Relaxed structures from a DFT study of interstitial H in amorphous Ga-Zn oxide (Ga:Zn = 5:1)

They can include metastable forms and reference structures, such as a clean host or a free molecule. Learned potentials proposed many of the starting structures, and made any amorphous part.

A periodic cell (Ga60HO102Zn12, charge +1), relaxed in r2SCAN:
175
Lattice="12.7802 0 0 0 12.7802 0 0 0 12.7802" pbc="T T T"
O 3.03 11.697 0.014
O 9.869 12.537 0.069
Ga 9.31 10.702 0.157
O 0.717 2.472 0.313
O 3.194 1.631 0.417
Ga 5.087 8.569 0.53
O 0.872 9.783 0.497
O 5.879 12.724 0.543
O 10.88 4.437 0.592
Zn 8.232 7.286 0.615
Ga 11.779 2.818 0.819
Ga 4.129 0.161 0.905
O 6.788 4.058 0.862
O 2.649 4.777 0.868
O 9.423 9.027 0.928
O 8.406 1.56 1.159
O 4.468 7.004 1.226
Ga 5.692 5.522 1.306
H 0.123 7.274 1.412
O 1.688 7.391 1.404
Ga 1.84 11.012 1.354
Zn 2.242 3.041 1.487
O 11.926 7.112 1.529
O 8.258 11.606 1.812
Ga 9.634 0.24 1.963
O 11.14 1.499 1.998
Ga 7.569 2.939 2.045
Ga 6.795 0.018 2.127
Ga 3.082 6.076 2.059
Ga 10.467 8.148 2.098
O 5.517 9.462 2.104
O 7.077 6.521 2.194
O 1.209 12.535 2.185
Ga 11.325 5.446 2.251
O 9.67 6.451 2.309
O 12.36 3.881 2.48
O 10.952 11.67 2.45
O 3.86 12.319 2.597
Ga 12.301 0.132 2.733
O 2.709 9.963 2.708
O 6.312 1.735 2.774
O 4.569 5.028 2.768
Ga 1.781 8.396 2.955
O 8.755 3.925 3.052
Ga 4.515 10.636 3.096
Zn 6.264 8.01 3.266
O 2.127 2.447 3.423
Ga 8.303 5.727 3.456
Zn 7.88 10.595 3.492
O 2.418 6.754 3.639
O 6.267 11.738 3.631
Zn 2.437 0.414 3.658
O 9.056 0.939 3.666
Zn 10.018 2.614 3.751
O 10.691 8.927 3.757
Ga 0.211 2.978 3.955
O 7.884 8.797 3.983
O 11.694 6.091 4.132
Ga 10.769 10.79 4.081
O 12.586 1.201 4.222
O 0.562 8.894 4.198
Ga 5.651 1.87 4.487
Ga 5.11 5.273 4.52
O 5.131 7.21 4.637
O 4.685 3.368 4.755
O 6.921 5.071 4.804
Ga 11.962 7.811 4.825
O 12.279 11.491 4.759
O 4.637 10.175 4.936
O 9.212 11.206 4.91
Ga 2.842 3.305 4.982
O 11.203 3.43 5.039
O 1.093 4.263 5.049
O 4.487 0.534 5.052
O 8.97 6.551 5.115
Ga 8.602 0.287 5.337
Zn 1.08 10.459 5.282
Ga 2.117 6.321 5.354
Ga 9.007 8.424 5.386
O 1.821 12.373 5.433
O 7.161 1.832 5.55
Ga 5.513 11.787 5.523
Ga 12.19 5.079 5.633
Ga 4.407 8.487 5.729
Ga 12.703 0.196 5.871
O 3.459 5.14 5.889
O 0.448 6.731 6.067
O 2.664 7.986 6.077
O 10.77 8.308 6.221
Ga 7.916 5.634 6.293
O 7.207 12.087 6.266
O 9.907 1.007 6.442
O 2.754 2.192 6.44
Ga 3.172 0.34 6.545
O 12.695 1.874 6.77
Ga 10.989 2.714 6.801
O 8.11 9.139 6.908
Ga 7.102 2.849 7.038
O 0.699 9.817 7.098
O 8.476 4.118 7.154
O 4.48 11.93 7.167
O 11.656 4.529 7.331
Ga 1.28 8.104 7.38
O 5.033 8.476 7.425
O 11.864 12.191 7.421
Ga 7.923 10.917 7.463
O 5.609 3.906 7.59
Ga 3.797 4.427 7.617
O 7.114 6.593 7.668
Ga 1.36 2.185 7.858
O 2.064 0.446 8.107
Ga 10.978 8.057 8.052
Ga 10.345 0.275 8.2
Ga 6.815 8.468 8.176
O 2.214 3.842 8.309
Ga 12.444 10.725 8.337
O 10.359 2.272 8.518
O 12.672 7.419 8.502
O 7.582 2.115 8.631
O 6.532 10.434 8.622
O 9.145 11.631 8.635
Ga 6.178 5.369 8.721
O 4.376 5.792 8.787
O 10.145 6.608 8.811
Ga 4.197 7.657 8.898
O 2.396 7.833 8.875
O 10.967 9.682 8.876
Ga 5.048 11.507 8.863
Ga 11.549 5.391 8.979
Zn 8.839 3.617 9.159
O 0.359 2.551 9.582
O 8.295 8.671 9.729
O 3.434 10.993 9.744
Ga 2.021 12.265 9.659
O 5.782 7.988 9.797
O 0.605 11.123 9.856
O 5.435 0.114 9.977
O 11.12 0.395 9.956
Ga 6.648 1.46 10.007
Ga 1.446 3.963 10.029
O 7.376 5.013 10.024
O 0.326 5.402 10.038
Ga 9.524 10.268 10.004
Ga 11.379 2.307 10.108
Zn 8.676 6.75 10.106
Ga 1.116 7.108 10.08
O 10.586 4.232 10.189
O 2.391 0.86 10.813
O 5.675 2.698 10.965
O 2.903 3.784 11.04
Ga 6.848 9.128 10.974
O 7.923 0.665 11.071
Zn 3.874 2.091 11.242
O 0.486 8.324 11.25
O 2.479 6.691 11.405
O 8.194 10.551 11.442
Zn 12.745 10.168 11.545
O 5.61 10.455 11.48
Ga 3.808 10.599 11.502
O 10.788 10.62 11.454
O 8.483 3.366 11.649
Ga 11.293 12.521 11.646
Ga 6.663 4.1 11.689
Zn 6.729 12.031 11.65
Ga 9.824 4.67 11.911
O 9.056 6.31 11.933
O 10.883 2.035 11.951
Ga 3.421 5.257 12.006
Ga 8.999 1.606 12.18
O 5.261 5.3 12.169
Ga 1.451 0.938 12.396
O 3.533 9.022 12.37
O 0.168 12.423 12.367
Ga 1.834 8.203 12.532
O 6.703 8.156 12.538

A periodic cell (Ga60HO102Zn12, charge +1), relaxed in HSE06:
175
Lattice="12.7802 0 0 0 12.7802 0 0 0 12.7802" pbc="T T T"
O 3.042 11.685 0.017
Ga 9.321 10.7 0.147
O 9.876 12.526 0.078
O 0.711 2.472 0.317
O 3.185 1.619 0.418
Ga 5.081 8.56 0.533
O 0.885 9.788 0.479
O 10.892 4.446 0.582
Zn 8.231 7.304 0.598
O 5.871 12.722 0.556
Ga 11.774 2.824 0.815
Ga 4.121 0.153 0.91
O 6.768 4.045 0.866
O 2.653 4.778 0.878
O 9.436 9.034 0.932
O 8.423 1.572 1.161
O 4.464 6.994 1.212
Ga 5.69 5.517 1.307
Ga 1.845 11.008 1.349
H 0.12 7.278 1.415
O 1.685 7.4 1.406
Zn 2.24 3.037 1.484
O 11.93 7.115 1.542
O 8.256 11.622 1.823
Ga 9.63 0.245 1.969
O 11.144 1.495 1.978
Ga 7.561 2.932 2.04
Ga 6.781 0.003 2.139
Ga 3.082 6.083 2.059
Ga 10.466 8.145 2.105
O 5.494 9.447 2.11
O 7.08 6.521 2.182
O 1.2 12.519 2.182
Ga 11.329 5.449 2.251
O 9.678 6.449 2.318
O 12.335 3.873 2.49
O 10.955 11.684 2.468
O 3.852 12.31 2.599
Ga 12.298 0.149 2.705
O 2.7 9.96 2.705
O 6.327 1.722 2.788
O 4.568 5.043 2.767
Ga 1.778 8.396 2.957
O 8.733 3.928 3.051
Ga 4.506 10.629 3.101
Zn 6.271 8.008 3.27
O 2.115 2.442 3.422
Ga 8.298 5.729 3.449
Zn 7.886 10.603 3.506
O 2.417 6.756 3.637
O 6.252 11.721 3.629
Zn 2.42 0.406 3.654
O 9.063 0.947 3.675
Zn 9.993 2.634 3.769
O 10.703 8.931 3.753
Ga 0.2 2.967 3.955
O 7.889 8.801 3.99
O 11.693 6.087 4.142
Ga 10.779 10.791 4.085
O 12.584 1.187 4.213
O 0.565 8.878 4.206
Ga 5.649 1.874 4.494
Ga 5.103 5.274 4.516
O 5.125 7.211 4.636
O 4.671 3.368 4.733
O 6.91 5.083 4.799
Ga 11.96 7.804 4.827
O 12.274 11.471 4.798
O 4.631 10.176 4.94
O 9.222 11.214 4.903
Ga 2.832 3.295 4.977
O 11.206 3.42 5.048
O 1.087 4.245 5.043
O 4.494 0.534 5.054
O 8.951 6.55 5.111
Ga 8.613 0.283 5.338
Zn 1.073 10.448 5.297
Ga 2.127 6.332 5.354
Ga 9.001 8.416 5.393
O 1.821 12.373 5.437
Ga 5.51 11.788 5.523
O 7.148 1.829 5.566
Ga 12.204 5.072 5.633
Ga 4.41 8.489 5.727
Ga 12.708 0.189 5.868
O 3.452 5.136 5.886
O 0.461 6.721 6.068
O 2.671 7.986 6.085
O 10.765 8.291 6.219
O 7.214 12.074 6.248
Ga 7.901 5.635 6.286
O 2.757 2.187 6.434
Ga 3.174 0.339 6.54
O 9.906 1.002 6.453
O 12.708 1.866 6.765
Ga 11.011 2.705 6.805
O 8.109 9.14 6.908
Ga 7.098 2.848 7.047
O 0.707 9.812 7.113
O 8.454 4.128 7.155
O 4.485 11.939 7.167
O 11.66 4.527 7.328
Ga 1.29 8.103 7.387
O 5.038 8.467 7.419
O 11.875 12.2 7.434
Ga 7.92 10.916 7.458
O 5.606 3.906 7.588
Ga 3.801 4.43 7.611
O 7.114 6.594 7.666
Ga 1.369 2.177 7.854
Ga 10.994 8.057 8.05
O 2.079 0.449 8.11
Ga 10.349 0.271 8.202
Ga 6.814 8.471 8.173
O 2.236 3.82 8.314
Ga 12.447 10.726 8.339
O 10.368 2.273 8.513
O 12.684 7.425 8.498
O 7.577 2.13 8.642
O 6.527 10.435 8.603
O 9.148 11.622 8.627
Ga 6.185 5.364 8.713
O 4.387 5.793 8.773
O 10.166 6.614 8.817
Ga 4.206 7.652 8.887
O 2.406 7.823 8.878
O 10.969 9.682 8.869
Ga 5.051 11.514 8.861
Ga 11.551 5.382 8.976
Zn 8.839 3.626 9.149
O 0.356 2.555 9.575
O 8.293 8.68 9.73
O 3.44 11.007 9.749
Ga 2.025 12.268 9.659
O 5.783 7.999 9.787
O 0.61 11.129 9.852
O 5.455 0.115 9.966
O 11.104 0.402 9.963
Ga 6.652 1.466 10.016
Ga 1.448 3.962 10.018
O 7.369 5.014 10.025
O 0.334 5.401 10.016
Ga 9.522 10.268 9.997
Ga 11.378 2.306 10.104
Zn 8.689 6.76 10.103
Ga 1.121 7.106 10.081
O 10.584 4.233 10.187
O 2.388 0.858 10.816
O 5.673 2.697 10.97
O 2.888 3.794 11.049
Ga 6.844 9.136 10.968
O 7.922 0.682 11.087
Zn 3.865 2.107 11.25
O 0.491 8.316 11.251
O 2.473 6.689 11.413
O 8.199 10.553 11.444
O 10.786 10.622 11.443
Zn 12.742 10.157 11.533
O 5.614 10.466 11.456
Ga 3.816 10.597 11.5
Ga 11.287 12.52 11.646
O 8.48 3.384 11.667
Ga 6.656 4.099 11.691
Zn 6.732 12.038 11.658
O 10.874 2.045 11.944
Ga 9.827 4.676 11.909
O 9.066 6.316 11.928
Ga 3.415 5.26 12.017
Ga 9 1.625 12.185
O 5.255 5.292 12.174
Ga 1.442 0.948 12.388
O 3.54 9.02 12.362
O 0.161 12.438 12.36
Ga 1.838 8.204 12.532
O 6.696 8.173 12.533

A periodic cell (Ga60O102Zn12), relaxed in r2SCAN:
174
Lattice="12.7802 0 0 0 12.7802 0 0 0 12.7802" pbc="T T T"
O 3.011 11.605 0.046
O 9.887 12.575 0.069
Ga 9.272 10.742 0.198
O 0.748 2.514 0.321
O 0.789 9.696 0.394
O 3.198 1.556 0.453
Ga 5.079 8.602 0.476
O 11.019 4.587 0.552
Zn 8.266 7.347 0.601
O 5.853 12.737 0.569
Ga 11.814 2.916 0.823
O 6.801 4.101 0.844
O 2.801 4.751 0.834
O 9.464 9.056 0.949
Ga 4.093 0.055 0.964
O 8.373 1.572 1.165
O 1.92 7.335 1.191
Ga 5.724 5.552 1.297
O 4.591 7.056 1.285
Ga 1.683 10.951 1.289
Zn 2.305 3.056 1.487
O 8.261 11.621 1.777
Ga 9.639 0.282 1.97
O 11.157 1.542 1.953
Ga 7.55 2.983 2.037
Ga 3.122 6.127 2.022
O 12.155 7.389 1.99
Ga 6.806 0.1 2.128
O 5.386 9.544 2.067
O 1.203 12.521 2.144
O 7.126 6.572 2.174
Ga 10.505 8.205 2.157
Ga 11.478 5.596 2.304
O 9.743 6.479 2.278
O 12.374 3.932 2.498
O 10.947 11.703 2.485
Ga 1.111 8.118 2.62
Ga 12.301 0.179 2.652
O 6.25 1.833 2.733
O 2.353 9.827 2.678
O 3.854 12.199 2.659
O 4.588 5.062 2.763
O 8.725 3.969 3.05
Ga 4.091 10.395 3.036
Zn 6.165 8.028 3.187
O 2.125 2.411 3.388
Ga 8.335 5.785 3.419
O 2.049 6.57 3.471
Zn 7.834 10.635 3.474
Zn 2.421 0.386 3.651
O 9.067 0.978 3.663
Zn 9.941 2.675 3.81
O 6.526 12.044 3.77
Ga 0.162 2.938 3.948
O 10.481 8.966 3.873
O 7.692 8.87 4.026
Ga 10.736 10.838 4.133
O 12.594 1.147 4.2
O 0.41 8.805 4.19
O 11.602 6.039 4.269
Ga 5.617 1.907 4.46
Ga 5.077 5.297 4.524
O 4.977 7.251 4.547
O 4.637 3.399 4.773
O 6.886 5.133 4.798
O 4.626 10.22 4.832
O 12.274 11.414 4.828
Ga 11.844 7.776 4.883
O 9.168 11.239 4.937
O 4.449 0.575 5.019
Ga 2.793 3.287 4.956
O 11.197 3.387 5.046
O 1.056 4.124 5.088
O 8.924 6.629 5.069
Ga 2.183 6.494 5.237
Zn 1.09 10.336 5.2
Ga 8.52 0.296 5.314
Ga 8.961 8.511 5.325
Ga 5.522 11.84 5.413
O 1.817 12.314 5.419
O 7.136 1.88 5.516
Ga 12.273 5.041 5.688
Ga 4.402 8.565 5.691
Ga 12.719 0.137 5.862
O 3.43 5.235 5.858
O 2.62 8.167 5.951
O 0.531 6.686 6.085
Ga 7.905 5.686 6.261
O 10.709 8.289 6.279
O 7.157 12.152 6.343
O 2.727 2.162 6.412
Ga 3.158 0.314 6.517
O 9.842 1.006 6.451
O 12.681 1.818 6.76
Ga 10.984 2.667 6.787
O 8.088 9.18 6.899
Ga 7.094 2.883 7.012
O 8.459 4.164 7.124
O 0.646 9.784 7.079
O 4.469 11.896 7.1
O 11.667 4.486 7.347
Ga 1.224 8.07 7.318
O 5.019 8.483 7.387
O 11.836 12.188 7.436
Ga 7.899 10.95 7.473
O 5.59 3.93 7.553
Ga 3.775 4.479 7.568
O 7.105 6.622 7.656
Ga 1.357 2.174 7.82
O 2.065 0.435 8.1
Ga 10.934 8.043 8.088
Ga 10.325 0.28 8.206
Ga 6.799 8.494 8.155
O 2.221 3.834 8.28
Ga 12.425 10.71 8.318
O 10.361 2.269 8.519
O 12.622 7.336 8.477
O 7.579 2.173 8.619
O 6.516 10.449 8.644
Ga 6.182 5.368 8.69
O 9.138 11.631 8.653
O 4.385 5.803 8.768
O 10.11 6.584 8.825
O 2.383 7.772 8.753
Ga 5.036 11.548 8.812
Ga 4.189 7.662 8.877
O 10.969 9.664 8.92
Ga 11.56 5.399 8.964
Zn 8.865 3.662 9.116
O 0.369 2.512 9.567
O 8.288 8.694 9.732
O 3.429 11.016 9.711
Ga 1.994 12.268 9.656
O 5.764 8.028 9.777
O 0.576 11.123 9.85
O 5.418 0.17 9.918
O 11.091 0.413 9.989
Ga 6.655 1.493 9.992
Ga 1.473 3.911 10.014
O 7.382 5.019 9.995
O 0.339 5.34 10.028
Ga 1.152 7.021 9.985
Ga 9.511 10.283 10.016
Ga 11.381 2.322 10.115
Zn 8.646 6.761 10.109
O 10.584 4.245 10.175
O 2.393 0.824 10.843
Ga 6.836 9.185 10.946
O 5.693 2.708 10.99
O 2.938 3.724 11.015
O 7.916 0.705 11.081
O 0.524 8.266 11.12
O 2.561 6.641 11.245
Zn 3.906 2.031 11.268
Zn 12.672 10.049 11.453
O 5.608 10.518 11.469
Ga 3.803 10.612 11.464
O 8.193 10.592 11.454
O 10.779 10.621 11.461
O 8.508 3.411 11.691
Ga 6.687 4.129 11.678
Zn 6.727 12.079 11.677
Ga 11.317 12.492 11.651
Ga 9.87 4.706 11.919
Ga 3.467 5.222 11.945
O 9.053 6.331 11.927
O 10.889 2.12 11.965
O 5.302 5.355 12.129
Ga 9.02 1.638 12.185
O 3.563 8.976 12.219
Ga 1.453 0.956 12.43
Ga 1.865 8.153 12.392
O 0.169 12.442 12.416
O 6.729 8.236 12.528

A periodic cell (Ga60HO102Zn12, charge +1), relaxed in r2SCAN:
175
Lattice="12.7802 0 0 0 12.7802 0 0 0 12.7802" pbc="T T T"
O 9.862 12.502 0.083
Ga 9.269 10.69 0.217
O 3.024 11.541 0.203
O 3.223 1.539 0.422
O 0.716 2.278 0.375
O 10.959 4.471 0.578
H 1.051 6.069 0.583
Zn 8.227 7.317 0.614
Ga 5.078 8.598 0.606
O 5.922 12.677 0.566
O 2.842 4.621 0.809
Ga 4.174 0.106 0.937
Ga 11.8 2.801 0.854
O 6.779 4.093 0.854
O 1.561 6.801 0.946
O 9.414 9.014 0.979
O 8.445 1.577 1.177
O 4.373 7.009 1.173
O 1.298 9.266 1.169
Ga 5.702 5.574 1.271
Zn 2.267 2.936 1.457
Ga 1.998 10.857 1.728
O 11.209 1.411 1.947
O 11.969 7.248 1.863
O 8.283 11.616 1.857
Ga 9.675 0.252 1.993
Ga 7.558 2.955 2.015
O 1.224 12.539 2.027
Ga 3.124 5.95 2.057
Ga 6.812 0.025 2.165
O 7.037 6.592 2.191
Ga 10.38 8.145 2.23
O 5.342 9.515 2.184
Ga 11.32 5.483 2.339
O 9.625 6.42 2.321
Ga 0.833 7.937 2.442
O 12.352 3.896 2.487
O 10.954 11.626 2.484
Ga 12.336 0.067 2.742
O 3.953 12.445 2.673
O 6.319 1.758 2.756
O 4.626 5.067 2.771
O 8.68 3.952 3.081
Zn 6.207 8.073 3.29
Ga 4.515 10.744 3.301
O 2.119 2.442 3.407
O 2.029 6.633 3.354
O 2.648 10.314 3.38
Ga 8.235 5.76 3.472
Zn 7.918 10.647 3.573
Zn 2.45 0.443 3.66
O 9.075 0.954 3.689
O 6.322 11.807 3.701
O 10.511 8.932 3.912
Zn 9.823 2.691 3.968
Ga 0.136 2.944 3.959
O 0.392 8.722 4.044
O 7.792 8.849 4.032
O 12.573 1.166 4.215
Ga 10.852 10.793 4.154
O 11.61 6.024 4.26
Ga 5.677 1.926 4.474
Ga 5.088 5.301 4.551
O 5.004 7.24 4.573
O 12.476 11.445 4.638
O 4.667 3.401 4.712
O 6.893 5.132 4.842
Ga 2.811 3.348 4.938
Ga 11.894 7.753 4.92
Zn 1.326 10.276 4.91
O 9.289 11.244 4.975
O 4.569 0.604 5.139
O 11.181 3.401 5.087
O 1.039 4.146 5.071
O 8.932 6.594 5.104
O 4.864 10.223 5.086
Ga 2.165 6.537 5.155
Ga 8.643 0.295 5.365
Ga 9.006 8.466 5.375
O 7.207 1.892 5.515
O 1.909 12.586 5.472
Ga 12.275 5.051 5.712
Ga 4.458 8.545 5.742
Ga 5.58 11.877 5.655
Ga 0.048 0.164 5.836
O 3.407 5.238 5.767
O 2.663 8.159 5.915
O 0.539 6.72 6.072
Ga 7.937 5.66 6.315
O 10.742 8.244 6.305
O 7.277 12.157 6.347
O 9.881 1.06 6.495
O 2.912 2.412 6.546
Ga 3.251 0.498 6.599
O 12.737 1.857 6.784
Ga 11.026 2.681 6.838
O 0.696 9.828 6.837
O 8.12 9.16 6.926
Ga 7.109 2.863 7.03
O 8.488 4.13 7.159
Ga 1.313 8.165 7.291
O 4.513 12.039 7.256
O 11.818 12.182 7.284
O 11.686 4.511 7.392
O 5.057 8.407 7.433
O 5.592 3.919 7.511
Ga 3.741 4.39 7.499
Ga 7.945 10.925 7.504
O 7.156 6.593 7.716
Ga 1.361 2.305 7.866
Ga 10.983 8.048 8.116
Ga 12.442 10.684 8.102
Ga 10.373 0.265 8.211
O 2.165 0.623 8.17
Ga 6.824 8.472 8.191
O 2.103 4.029 8.263
O 12.736 7.578 8.503
O 7.544 2.145 8.645
O 10.382 2.261 8.566
O 6.524 10.441 8.625
Ga 6.159 5.331 8.685
O 4.363 5.756 8.727
O 9.156 11.647 8.681
O 2.434 7.891 8.786
O 10.978 9.716 8.842
O 10.192 6.608 8.911
Ga 4.217 7.611 8.915
Ga 5.055 11.528 8.936
Ga 11.524 5.33 9.05
Zn 8.846 3.596 9.166
O 0.369 2.641 9.599
O 0.631 11.105 9.596
Ga 2.008 12.298 9.614
O 5.795 7.978 9.818
O 8.296 8.677 9.753
O 3.416 11.019 9.771
O 11.213 0.36 9.949
O 5.408 0.157 10.037
Ga 6.62 1.499 10.038
Ga 1.441 4.082 10.015
O 7.366 4.981 9.998
Ga 1.136 7.222 10.001
Ga 9.523 10.262 10.015
Ga 11.42 2.278 10.14
O 0.294 5.518 10.098
Zn 8.622 6.729 10.102
O 10.579 4.202 10.24
O 2.332 0.705 10.956
O 5.632 2.709 11.015
O 2.92 3.763 10.966
Ga 6.824 9.147 10.991
O 7.933 0.697 11.064
O 2.563 6.656 11.241
Zn 12.726 10.25 11.231
Zn 3.797 2.022 11.267
O 0.695 8.515 11.262
O 5.601 10.516 11.405
O 10.774 10.575 11.433
Ga 3.801 10.638 11.525
O 8.184 10.551 11.48
O 8.491 3.376 11.689
Ga 6.67 4.106 11.681
Zn 6.76 12.052 11.657
Ga 11.264 12.484 11.656
Ga 9.825 4.683 11.949
Ga 3.502 5.218 11.922
O 9.017 6.307 11.941
O 10.902 1.982 11.963
O 5.325 5.38 12.12
Ga 9.009 1.612 12.193
O 3.622 8.989 12.287
O 0.167 12.1 12.269
Ga 2.017 8.117 12.467
Ga 1.443 0.651 12.597
O 6.689 8.238 12.601

A periodic cell (Ga60HO102Zn12, charge +1), relaxed in HSE06:
175
Lattice="12.7802 0 0 0 12.7802 0 0 0 12.7802" pbc="T T T"
O 9.868 12.492 0.092
Ga 9.271 10.691 0.215
O 3.026 11.529 0.201
O 3.208 1.528 0.421
O 0.706 2.282 0.374
O 10.966 4.472 0.573
H 1.069 6.07 0.592
Zn 8.234 7.33 0.603
Ga 5.077 8.589 0.603
O 5.905 12.678 0.573
O 2.829 4.632 0.823
Ga 4.157 0.095 0.938
Ga 11.794 2.802 0.854
O 6.764 4.078 0.857
O 1.562 6.811 0.953
O 9.428 9.022 0.986
O 8.464 1.592 1.177
O 4.38 7.001 1.168
O 1.291 9.265 1.174
Ga 5.703 5.566 1.275
Zn 2.261 2.936 1.454
Ga 1.99 10.856 1.721
O 11.21 1.406 1.935
O 11.971 7.246 1.877
O 8.275 11.63 1.862
Ga 9.666 0.258 1.998
Ga 7.553 2.947 2.014
O 1.211 12.525 2.034
Ga 3.13 5.961 2.062
Ga 6.789 0.006 2.173
O 7.042 6.586 2.184
Ga 10.383 8.143 2.237
O 5.325 9.5 2.184
Ga 11.323 5.485 2.343
O 9.632 6.419 2.33
Ga 0.835 7.94 2.447
O 12.328 3.888 2.497
O 10.948 11.637 2.498
Ga 12.327 0.075 2.734
O 3.945 12.434 2.671
O 6.335 1.743 2.771
O 4.625 5.075 2.771
O 8.66 3.953 3.084
Zn 6.213 8.07 3.29
Ga 4.502 10.731 3.298
O 2.112 2.442 3.407
O 2.035 6.637 3.357
O 2.638 10.311 3.369
Ga 8.234 5.76 3.468
Zn 2.433 0.436 3.65
Zn 7.921 10.654 3.583
O 9.082 0.96 3.7
O 6.305 11.786 3.696
O 10.515 8.934 3.913
Zn 9.807 2.707 3.98
Ga 0.133 2.94 3.961
O 7.796 8.851 4.035
O 0.391 8.708 4.053
O 12.577 1.162 4.21
Ga 10.853 10.793 4.154
O 11.608 6.018 4.269
Ga 5.678 1.925 4.482
Ga 5.083 5.3 4.547
O 5.006 7.238 4.574
O 12.468 11.441 4.65
O 4.661 3.399 4.696
O 6.884 5.143 4.841
Ga 2.809 3.336 4.936
Ga 11.893 7.743 4.925
Zn 1.313 10.276 4.904
O 9.294 11.248 4.971
O 4.578 0.601 5.141
O 11.184 3.392 5.097
O 1.039 4.142 5.066
O 8.918 6.594 5.103
O 4.847 10.222 5.084
Ga 2.16 6.528 5.157
Ga 8.652 0.293 5.368
Ga 9.005 8.46 5.375
O 7.196 1.892 5.534
O 1.908 12.584 5.47
Ga 5.576 11.871 5.649
Ga 12.279 5.045 5.712
Ga 4.457 8.541 5.736
Ga 0.051 0.16 5.832
O 3.405 5.229 5.764
O 2.672 8.135 5.928
O 0.541 6.713 6.074
Ga 7.923 5.665 6.311
O 10.741 8.233 6.304
O 7.279 12.143 6.328
O 9.882 1.054 6.505
O 2.908 2.397 6.532
Ga 3.252 0.49 6.59
O 12.749 1.851 6.784
Ga 11.046 2.671 6.843
O 0.708 9.826 6.843
O 8.122 9.161 6.924
Ga 7.102 2.867 7.04
O 8.466 4.143 7.164
Ga 1.326 8.167 7.295
O 4.516 12.039 7.252
O 11.829 12.186 7.289
O 11.689 4.509 7.39
O 5.066 8.407 7.421
O 5.589 3.923 7.516
Ga 3.749 4.404 7.496
Ga 7.944 10.924 7.498
O 7.155 6.597 7.716
Ga 1.376 2.294 7.862
Ga 11.002 8.052 8.112
Ga 12.451 10.686 8.098
Ga 10.378 0.26 8.211
O 2.179 0.62 8.169
Ga 6.825 8.477 8.186
O 2.134 4 8.27
O 12.752 7.594 8.503
O 10.389 2.261 8.562
O 6.523 10.442 8.611
O 7.538 2.158 8.655
Ga 6.166 5.335 8.684
O 4.373 5.767 8.714
O 9.16 11.639 8.671
O 2.445 7.892 8.792
O 10.985 9.718 8.835
O 10.215 6.615 8.913
Ga 4.226 7.617 8.897
Ga 5.059 11.53 8.928
Ga 11.527 5.323 9.048
Zn 8.847 3.601 9.158
O 0.368 2.645 9.592
O 0.64 11.113 9.587
Ga 2.018 12.299 9.611
O 5.795 7.994 9.806
O 8.297 8.687 9.756
O 3.426 11.03 9.779
O 5.439 0.144 10.027
O 11.201 0.365 9.952
Ga 6.627 1.5 10.045
Ga 1.443 4.08 10.004
O 7.358 4.987 10.004
Ga 1.141 7.228 10.003
Ga 9.522 10.263 10.009
Ga 11.421 2.277 10.135
O 0.305 5.519 10.07
Zn 8.643 6.739 10.103
O 10.579 4.204 10.237
O 2.334 0.71 10.948
O 5.633 2.705 11.015
O 2.903 3.778 10.983
Ga 6.824 9.152 10.988
O 7.933 0.71 11.081
Zn 12.715 10.251 11.209
Zn 3.789 2.045 11.278
O 2.547 6.656 11.258
O 0.7 8.522 11.259
O 5.603 10.512 11.404
O 10.77 10.581 11.42
Ga 3.808 10.63 11.526
O 8.187 10.552 11.483
O 8.49 3.393 11.7
Ga 6.663 4.103 11.682
Zn 6.758 12.054 11.663
Ga 11.255 12.487 11.657
Ga 9.831 4.687 11.948
Ga 3.491 5.227 11.939
O 9.036 6.314 11.939
O 10.894 1.987 11.955
O 5.314 5.364 12.131
Ga 9.009 1.631 12.197
O 3.618 8.988 12.295
O 0.163 12.119 12.256
Ga 2.01 8.122 12.471
Ga 1.431 0.67 12.573
O 6.687 8.241 12.594
